Simulation summary

Compound	Symmetry	Functional	Density of states within about 0.4 eV of the Fermi level [states/eV per atom]	Spin polarisation near the Fermi level [%]	Largest spin moment on one atom [μB]
CoIr$_5$Cu$_2$Al$_6$	Pm	HSE06	0.364	-3.12	2.050